Crystal; Case; Functional; Remark; log10 of the site-normalized net reaction rate in s⁻¹ at 150 °C, with competing channels neglected; log10 of the site-normalized net reaction rate in s⁻¹ at 250 °C, with competing channels neglected; log10 of the site-normalized net reaction rate in s⁻¹ at 350 °C, with competing channels neglected
amorphous SiO2 with 4.1 OH per nm²; "reaction Si(OH)(OtBu)3 → C12H27O4Si* + H* (by O-H scission, and then H2O leaves to the gas; Si(OH)(OtBu)3 = tris(tert-butoxy)(hydroxy)silane) at a full inhibitor layer of (dimethylamino)trimethylsilane (bound by SiMe3(NMe2) + H* → SiC3H9* + C2H7N; 2.8 per nm²), 1.45 nm² cell, gas at 10 Pa"; transition-state theory on ωB97M-V//r²SCAN+rVV10; "not checked against measurements; a higher saddle may lie on the way; an unconfirmed saddle; one patch of a glass that a learned potential made; the slab has a lower form; with estimated vibrations"; -24.0; -20.2; -17.6
pristine W(110); "reaction MoCp2H2 → MoH(C5H5)2* + H* (MoCp2H2 = bis(cyclopentadienyl)dihydridomolybdenum) at a full inhibitor layer of butanethiol (bound by BuSH → C4H9S* + ½ H2; 6.1 per nm²), less one molecule per cell,, A = 1.48 nm², P = 10 Pa"; transition-state theory on optB88-vdW//r²SCAN+rVV10; "not checked against measurements; assumes that the H is carried off; from a constrained structure, not a true saddle; other bonds change too; the inhibitors move aside, over an unknown barrier; the reference layer relaxed to a lower form; the top may be a constrained point on the way into the layer; with estimated vibrations"; -17.5; -14.4; -12.2